NbSSe, nanosheet, uniaxial strain of +0.75% in the sheet plane, transverse to the shortest primitive vector; RPBE+SOC (remark: doubtful); work function: 5.5 eV
SnTiS$_{2}$Se$_{2}$, nanosheet; HSE06 (remark: doubtful: this k-mesh is coarse for a metal); work function: 6.0 eV
ZrMoS$_{4}$, nanosheet, biaxially strained in plane by +2%; PBEsol; work function: 6.2 eV
NbTe2, sheet; WC; work function: 4.6 eV
ordered Zr$_{0.5}$Ti$_{0.5}$PCl, nanosheet, biaxially strained in plane by +0.5%; PBE (remark: doubtful); work function: 5.6 eV
vanadium(IV) telluride, nanosheet; PBE; work function: 4.6 eV
TiSeTe, sheet, on the lattice of MoSeTe; PBE (remark: doubtful); work function: 4.8 eV
ZrSnSe$_{2}$Te$_{2}$, nanosheet, biaxially strained in plane by +1.5%; PBEsol (remark: doubtful); work function: 5.5 eV
TiSe2, sheet, -1% biaxial strain in its plane; PBEsol; work function: 5.3 eV
NbSnSe$_{4}$, nanosheet; rSCAN; work function: 5.6 eV
PdTaNbS$_{6}$, nanosheet; PBEsol; work function: 5.6 eV
ordered Ta$_{0.5}$Nb$_{0.5}$MoSe$_{4}$, nanosheet, uniaxial strain of -0.75% in the sheet plane, transverse to the shortest primitive vector; PBE; work function: 5.4 eV
VSe2, sheet, on the lattice of VS2; PW91; work function: 4.9 eV
ordered Ti$_{0.5}$Zr$_{0.5}$SeTe, nanosheet; MS2 (remark: doubtful); work function: 5.0 eV
Cr$_{2}$S$_{2}$Se, nanosheet; PBEsol; work function: 5.2 eV
InSbTe$_{3}$, nanosheet; r²SCAN; work function: 5.3 eV
GeSb$_{2}$Se$_{4}$, nanosheet, biaxially strained in plane by +4.8%; LDA (remark: doubtful); work function: 6.1 eV
ZnSiS$_{3}$, nanosheet, keeping the CdSiS$_{3}$ lattice; rev-vdW-DF2 (remark: doubtful); work function: 5.5 eV
SnWS$_{4}$, nanosheet; optB88-vdW; work function: 5.7 eV
ZrSnSe$_{4}$, nanosheet, keeping the TiSnSe$_{4}$ lattice; PBE; work function: 5.7 eV
ZrTe5, sheet, +1.6% biaxial strain in its plane; LDA; work function: 4.8 eV
HgSiCSe, sheet, +1.5% biaxial strain in its plane; PBEsol+SOC (remark: doubtful); work function: 4.4 eV
NbWS$_{2}$Se$_{2}$, nanosheet, biaxially strained in plane by +3%; PBEsol (remark: doubtful); work function: 5.9 eV
ReMoO$_{6}$, nanosheet, keeping the WMoO$_{6}$ lattice; LDA (remark: doubtful); work function: 6.4 eV
iron monosulfide, nanosheet, keeping the FeSe lattice; MS2 (remark: doubtful); work function: 4.9 eV
ScNbSe$_{2}$Te$_{2}$, nanosheet; PBEsol; work function: 5.2 eV
CuSnO2, sheet, +1.5% biaxial strain in its plane; PBEsol; work function: 5.3 eV
Hf$_{3}$VSSe$_{7}$, nanosheet; PBEsol; work function: 5.5 eV
TaMoS$_{4}$, nanosheet, biaxially strained in plane by -0.8%; PBEsol; work function: 6.0 eV
PdTa$_{2}$Se$_{5}$, nanosheet; r²SCAN; work function: 5.2 eV
ReMoS$_{2}$Se$_{2}$, nanosheet; PBE (remark: doubtful); work function: 4.1 eV
vanadium(IV) sulfide, nanosheet; r²SCAN; work function: 5.6 eV